Formula & Space group & Case & expt. & Functional & Result \\
\hline
GaBr$_2$I & P6$_3$/mmc & -1.5% equibiaxial strain in (11$\bar{2}$0) & - & HSE06 & calculated minimum vertical band gap 2.038 eV \\
Au2N2C2SO & Pm & +2% biaxial strain in the (001) plane & - & PBEsol+D3(BJ) & calculated minimum vertical band gap 2.159 eV \\
Cs$_2$O$_8$IBr & I$\bar{4}$m2 & +0.5% equibiaxial strain in (001) & - & HSE06 & calculated minimum vertical band gap 4.641 eV \\
GaBNAs & P-6m2 & +1% biaxial strain in the (0001) plane, other dimensions held & - & HSE06+D3(BJ) & calculated minimum vertical band gap 0.642 eV \\
Cd$_2$HgBe$_2$Se$_5$ (cadmium mercury beryllium selenide) & R3m & fixed Cd$_2$HgBe$_2$S$_5$ cell & - & HSE06 & calculated minimum vertical band gap 1.665 eV \\
MgCd$_4$S$_5$ (magnesium cadmium sulfide) & I$\bar{4}$m2 & - & - & HSE06 & calculated minimum vertical band gap 2.445 eV \\
In2O3 & C2/m & +3% uniaxial strain along [100], other dimensions held & unstrained In2O3 (cubic, Ia-3): band gap = 2.8 eV (direct) & PBE0 & calculated minimum vertical band gap 2.807 eV; strain-induced change in total energy 6.005 meV/atom; uniaxial stress σ (positive in tension) 2.972 GPa \\
Zr2GeTiO8 & I-4 & on the lattice of Zr2GeSiO8 & - & DD-RSH-CAM & calculated minimum vertical band gap 6.744 eV \\